Computed values

Crystal, Case, Functional, Remark, "Infrared intensity I⊥ (per cell, field perpendicular to the surface plane) [km/mol]"
alpha-cristobalite SiO₂ (101) surface carrying 4.9 × 10¹⁴ single silanols/cm², "band of the bend of OH bonded to Hf (mixed with the bend of OH bonded to Hf and Si; one mode per cell) at the reacting site after the step Hf-O-H* + Hf(NMe2)4 → Hf-O-Hf(NMe2)3* + HNMe2 (earlier: HfCl4 binds at O-H and loses Cl as HCl, then H2O replaces the grafted group's Cl with OH, releasing HCl (three times)), lateral cell size 1.6 nm²", r²SCAN+rVV10, "not checked against measurements; the product may have lower forms; less sure, as it couples to atoms that were held", 2.3